First-principles data

- TiNbV2N4 (P3m1), -1.5% (0001) biaxial strain: PET-OMat-S (machine-learned potential) V/N 11 Å³/atom
- SrV3O7 (Pmmn): PBE+U magnetic moment per atom 0.3 μB per atom
- TaMo3S8 (Pmm2), uniaxial ε_[001] = -2.4%, ε_⊥ = 0: PBE+D3(BJ) electronic density of states near the Fermi level (within about 0.4 eV) 0.236 states/eV per atom, strain energy per atom 7.780 meV atom⁻¹, tension-positive uniaxial stress -5.786 GPa
- AgScO2 (P3m1): MACE-MPA-0 (machine-learned potential) (remark: without LO-TO splitting) ω_max(Γ) 662 cm-1